1. Sn₂GeC in I2₁2₁2₁, +2.4% isotropic strain within the (001) plane: PET-OMAD-S (machine-learned potential) E_strained − E_unstrained 6.709 meV atom⁻¹, average in-plane normal stress (+ tensile, − compressive) 2.038 GPa
2. ordered Hg₀.₅Zn₀.₅S in P3m1, under uniaxial strain of +1% in the [11-20] direction: DFT (PBE) E_strained − E_unstrained 0.332 meV atom⁻¹, tension-positive uniaxial stress 0.528 GPa